{"formula": "reaction HCOOH* → HCO* + OH* on Ru(0001) precovered with 1.3 hfac per nm²", "case": "1.59 nm² cell, hfac: hexafluoroacetylacetonate", "xc": "r2SCAN+rVV10//rev-vdW-DF2", "remark": "the same calculation in rev-vdW-DF2 missed its lab check on clean surfaces' barriers", "reverse barrier height, E_b,rev, from products at infinite separation on the surface [eV]": 0.85}